Simulation summary

cubic antiperovskite Sr$_{3}$AsN; r2SCAN+rVV10; elastic constant (C11): 126 GPa; elastic constant (C12): 17.9 GPa; elastic constant (C44): 38.1 GPa
CaAuZn$_{11}$ intermetallic (C2/m, #12); r2SCAN; elastic constant (C11): 115 GPa; elastic constant (C12): 67.2 GPa; elastic constant (C13): 70.2 GPa; elastic constant (C22): 127 GPa; elastic constant (C23): 64.1 GPa; elastic constant (C33): 134 GPa